Computed values

Crystal	Case	Method	Shortest V-Ru distance from the solute [Å]	Bader charge on the V solute atom [e]	Hirshfeld magnetic moment of the vanadium solute [Bohr magnetons]	V_Voronoi of the V solute [Å3]
V impurity at the Σ7 (21-30)[0001] symmetric tilt grain boundary in hexagonal close-packed Ru	optimal segregation site, A = 0.61 nm² per solute atom	r2SCAN	2.32	1.15	0.00	13.1